{"formula": "Te2Br", "sg": "C2/m", "xc": "diffusion Monte Carlo on cohesion (with LDA's fixed nodes)", "DMC atomization energy per atom [eV per atom]": 2.10}
{"formula": "chalcopyrite NaPN2", "sg": "I-42d", "xc": "diffusion Monte Carlo on cohesion (with LDA's fixed nodes)", "DMC atomization energy per atom [eV per atom]": 4.31}
{"formula": "CaF2", "sg": "Fm-3m", "xc": "diffusion Monte Carlo on cohesion (with LDA's fixed nodes)", "DMC atomization energy per atom [eV per atom]": 5.44, "experiment": "cohesive energy 5.35 eV per atom"}
{"formula": "ClF3", "sg": "Pnma", "xc": "diffusion Monte Carlo on cohesion (with LDA's fixed nodes)", "DMC atomization energy per atom [eV per atom]": 1.44}
{"formula": "Ca3Si4", "sg": "P6_3/m", "xc": "diffusion Monte Carlo on cohesion (with LDA's fixed nodes)", "DMC atomization energy per atom [eV per atom]": 3.80}
{"formula": "tellurite (TeO2)", "xc": "diffusion Monte Carlo on cohesion (with LDA's fixed nodes)", "DMC atomization energy per atom [eV per atom]": 3.53, "experiment": "TeO2 (P41212): cohesive energy 3.57 eV per atom (heats of formation)"}
{"formula": "Na2SeI6", "sg": "Fddd", "xc": "diffusion Monte Carlo on cohesion (with LDA's fixed nodes)", "DMC atomization energy per atom [eV per atom]": 1.96}
{"formula": "hexagonal CaAl2O4", "xc": "diffusion Monte Carlo on cohesion (with LDA's fixed nodes)", "DMC atomization energy per atom [eV per atom]": 6.21}
{"formula": "Al2CO", "sg": "R-3m", "xc": "diffusion Monte Carlo on cohesion (with LDA's fixed nodes)", "DMC atomization energy per atom [eV per atom]": 5.84}
{"formula": "CaBe4CN2", "sg": "Amm2", "xc": "diffusion Monte Carlo on cohesion (with LDA's fixed nodes)", "DMC atomization energy per atom [eV per atom]": 4.94}
{"formula": "ordered MgSe0.75S0.25", "sg": "R3m", "xc": "diffusion Monte Carlo on cohesion (with LDA's fixed nodes)", "DMC atomization energy per atom [eV per atom]": 3.66}
{"formula": "CsSi", "sg": "I41/acd", "xc": "diffusion Monte Carlo on cohesion (with LDA's fixed nodes)", "DMC atomization energy per atom [eV per atom]": 2.80}